Compound & Symmetry & Method & States at the Fermi level [per eV per atom] \\
\hline
tetragonal Ba2RhZnN & P4/mmm & r²SCAN+rVV10 & 0.44 \\
cubic SrLa6Te8 & Fm-3m & r²SCAN+rVV10 & 0.35 \\
tetragonal LaNi9Ge4 & I4/mcm & r²SCAN & 0.83 \\
orthorhombic La3IrSn & Pnma & r²SCAN & 0.68 \\